When Mn replacing Si in beta-silicon nitride (charge 0, spin 3/2, about Cs symmetry, nucleus: N with 2 Si at 1.69 to 1.72 Å and 1 Mn at 1.85 Å, 1.85 Å from the atom with the most spin, mean of 2 alike) is calculated with HSE06 hybrid DFT, the isotropic part of the nitrogen-14 hyperfine tensor is 1.96 MHz, the nitrogen-14 anisotropic hyperfine parameter (A∥ − a)/2 is 0.82 MHz, the e²Qq/h (¹⁴N) is -1.18 MHz, the η$_Q$ is 0.78, the net unpaired spin inside the atomic Voronoi polyhedron is 0.059 electrons and the s-orbital spin population in the atom's PAW sphere is 0.002 electrons.